Simulation summary

film of Mo(110) on MgWO₄(1̄11) | r2SCAN+rVV10 | interfacial spacing d: 1.68 Å
Fm-3m Al(111) on P-3m1 MgBr2(0001) | r2SCAN+rVV10 (remark: this method failed a lab check: work of separation) | work of separation (WoS): 0.230 J/m²